## WSTe, neutral Te vacancy in a sheet, 48-atom cell
DFT (LDA) results
remark: doubtful
ionization potential: 6.0 eV

## Fe7CoB4 (space group Amm2), neutral Co-on-Fe antisite (site 5 of 5), 36-atom cell, from the pure elements
r2SCAN+rVV10 results
formation energy: 0.2 eV

## Au5In2 (space group C2/c), (001) surface, 11.3 Å film
AM05 results
work function: 4.3 eV

## ScPdSi (space group P-6m2), (11-20) surface, 6.3 Å film
DFT-PBEsol results
remark: doubtful: the cells may differ in a second way, such as a distortion that only some of them made, so their differences needn't come from the stated change
density of states within about 0.2 eV of the Fermi level: 0.559 states/eV per atom

## stannite-type Cu$_{2}$CdSnSe$_{4}$, point defect Mn$_\text{Cu}$, 1 in 10
HISS results
remark: doubtful: the moment doesn't fit the electron count, so bands are partly filled on this k-mesh
calculated widest gap near the Fermi level: 1.042 eV
calculated gap between filled and empty levels: 0.000 eV
net spin moment of the cell: 4.75 μB
largest spin moment on one atom: 4.584 μB
experiment: undoped Cu2CdSnSe4 (I-42m): band gap = 0.9 eV

## Ca$_{2}$SiTe$_{2}$Se$_{2}$ (space group Cmmm)
mBEEF results
formation energy: -1.0 eV per atom

## Pd$_{3}$Ni$_{3}$Ge$_{2}$Si(10$\bar{1}$0) surface (space group P$\bar{6}$2m), 10.7 Å film
DFT (r2SCAN) results
surface energy: 1.6 J/m²

## Cd$_{3}$Se$_{2}$Te(0 1 0) surface (space group Imm2), 19.8 Å film
hybrid DFT (HSE06) results
calculated band gap: 1.6 eV